A neutral vacancy on the Li sublattice in tetragonal LiO [P4$_{2}$/mnm, tetragonal] (32-atom supercell) was studied in PBEsol+SOC, where its net spin moment of the cell equals 1 μB, its largest spin moment on one atom equals 0.294 μB and its largest orbital moment on one atom, in size equals 0.004 μB.

K-site Cs in cubic F$_{6}$K$_{2}$Mn (1 of 8 replaced) was studied in r²SCAN, where its net spin moment of the cell equals 12 μB and its largest spin moment on one atom equals 2.569 μB.

Within PBEsol, TlTaSe3 [Pnma] is found to have a volume of 25.0 Å³ per atom.

Mg-site Ga (site 4 of 4) in monoclinic ordered MgSe$_{0.5}$Te$_{0.5}$ [Cm, monoclinic] (1 of 16 replaced) was studied in PBEsol (remark: doubtful: it relaxed to a cell whose proportions differ from the given one's by over 8%), where its net spin moment of the cell equals 0.889 μB and its largest spin moment on one atom equals 0.211 μB.

Al3GaP2As2 [P-1] was studied in r²SCAN+D4, where its volume equals 22.0 Å³ per atom.

Within HISS, the (11-20) surface of CaYCu2Ge2 [P-3m1] (4.2 Å film) (remark: doubtful: it includes the strain energy of another functional's geometry) is found to have a surface energy of 1.26 J/m².

S-site Cl in zincblende HgS (1 of 16 replaced) was studied in r²SCAN (remark: doubtful), where its substitution energy equals -0.42 eV.

monoclinic CdSTe$_{3}$Zn$_{3}$ [Cm, monoclinic] was studied in HSE06, where its volume equals 28.1 Å³ per atom.

Within HSE06, the (10$\bar{1}$0) surface of hexagonal Sc$_{3}$Si$_{2}$Zn$_{4}$ [P$\bar{6}$2m, hexagonal] (5.6 Å thick) (remark: doubtful: it includes the strain energy of another functional's geometry) is found to have a surface energy of 1.66 J/m².

Within r²SCAN+rVV10, S-site P in triclinic S$_{2}$Sc$_{3}$Te$_{2}$ [P$\bar{1}$, triclinic] (1 of 10 replaced) (remark: doubtful: it includes the strain energy of another functional's geometry) is found to have a substitution energy of 1.25 eV.

Within r²SCAN, the (010) surface of orthorhombic Co$_{4}$NiPt$_{3}$ [Immm, orthorhombic] (9.3 Å thick) is found to have a work function of 4.90 eV.

Within PET-OMat-S+D3(BJ) (machine-learned potential), Se-site I in rocksalt CdSe (1 of 16 replaced) is found to have a substitution energy of -0.13 eV.

Within RS-DDH, monoclinic Ag$_{2}$CrGaO$_{4}$ [C2/m, monoclinic] is found to have a calculated widest gap near the Fermi level of 2.107 eV, a calculated gap between filled and empty levels of 2.107 eV and a largest spin moment on one atom of 2.582 μB.

Within PBEsol, the (100) surface of IrAu2Zn5 [I4/mmm] (4.0 Å film) (remark: doubtful: the cells may differ in a second way, such as a distortion that only some of them made, so their differences needn't come from the stated change) is found to have a work function of 4.46 eV.

The (10$\bar{1}$0) surface of hexagonal AlBa$_{2}$ [P$\bar{6}$2m, hexagonal] (15.2 Å thick) was studied in r²SCAN, where its density of states within about 0.2 eV of the Fermi level equals 1.177 states/eV per atom.

Within PET-MAD-S 1.6 (machine-learned potential), tetragonal Al$_{2}$LaY [P4/mmm, tetragonal] is found to have an energy of formation of -0.42 eV per atom.

Within PET-OMAD-S (machine-learned potential), monoclinic Ga$_{3}$Ir$_{2}$La$_{2}$ [C2/m, monoclinic] is found to have a bulk modulus of 103 GPa.

Within PBEsol, cubic Ti2CrIr [Fm-3m, no. 225] is found to have a lattice constant a of 6.058 Å, a density of 10.16 g/cm³, a mean distance to the nearest neighbour of 2.623 Å and a mean distance from Cr to its 8 nearest neighbours of 2.623 Å.

Within PBEsol, tetragonal Cu$_{2}$Fe$_{4}$NiPt$_{5}$ [I4/mmm, tetragonal] is found to have a density of states within about 0.4 eV of the Fermi level of 0.776 states/eV per atom, a spin polarisation near the Fermi level of -25.10 %, a largest spin moment on one atom of 2.779 μB and an energy of mixing from Fe2Ni3Cu and Fe2Pt3Cu in the P4/mmm structure of 4.589 meV/atom.

Pt-site Ir in tetragonal LaMgPt [P4/nmm, tetragonal] (1 of 8 replaced) was studied in PBEsol, where its substitution energy equals 0.73 eV.

LaScPd2 [P4/mmm] was studied in MACE-MPA-0 (machine-learned potential), where its lowest optical phonon at the zone centre (negative if imaginary) equals 56.62 cm⁻¹.

Within MACE-MPA-0 (machine-learned potential), the (110) surface of Nb10C7 [C2/m] (9.7 Å film) is found to have a surface energy of 3.00 J/m².

A neutral vacancy on the Na sublattice (8-fold site) in cryolite (AlF$_{6}$Na$_{3}$) (40-atom supercell, elemental reference states) was studied in r²SCAN+D3(BJ)-ATM (remark: doubtful: it includes the strain energy of another functional's geometry), where its defect formation energy equals 7.31 eV.

Within TASK, KNa4I5 [Immm] is found to have a calculated smallest direct gap of 6.677 eV.

The (001) surface of monoclinic CrMo$_{4}$V$_{8}$ [C2/m, monoclinic] (9.1 Å thick) was studied in HSE03, where its work function equals 3.79 eV.

Within PET-MAD-S 1.6 (machine-learned potential), the (11$\bar{2}$0) surface of rhombohedral KLaS$_{2}$ [R$\bar{3}$m, rhombohedral] (6.4 Å thick) is found to have a surface energy of 0.83 J/m².

Within r²SCAN, cubic ordered Al$_{0.75}$Ga$_{0.25}$Sb [P$\bar{4}$3m, cubic] is found to have a lattice constant a of 6.172 Å, a density of 4.503 g/cm³, a mean distance to the nearest neighbour of 2.670 Å and a mean distance from Sb to its 4 nearest neighbours of 2.673 Å.

Within PBEsol, the (100) surface of orthorhombic AlCoLa [Pbcm, orthorhombic] (5.6 Å thick) is found to have a surface energy of 0.76 J/m².

The (10$\bar{1}$0) surface of trigonal Cu$_{5}$Ni [P$\bar{3}$m1, trigonal] (6.5 Å thick) was studied in r²SCAN+rVV10, where its density of states within about 0.2 eV of the Fermi level equals 0.457 states/eV per atom, its spin polarisation near the Fermi level equals -23.63 % and its largest spin moment on one atom equals 0.617 μB.

Within PBEsol+SOC, trigonal Al$_{2}$PrSi$_{2}$ [P$\bar{3}$m1, trigonal] is found to have a density of states within about 0.2 eV of the Fermi level of 1.452 states/eV per atom, a largest spin moment on one atom of 1.965 μB and a largest orbital moment on one atom, in size of 1.419 μB.

Within HSE06, the (100) surface of Ba2Au5Ga [I4mm] (13.0 Å film) (remark: doubtful: it includes the strain energy of another functional's geometry) is found to have a surface energy of 0.64 J/m².

Within r²SCAN+SOC, a neutral vacancy on the Rh sublattice (8-fold site) in rhombohedral Hf$_{3}$InRh$_{4}$ [R$\bar{3}$m, rhombohedral] (32-atom supercell) is found to have a density of states within about 0.4 eV of the Fermi level of 0.590 states/eV per atom.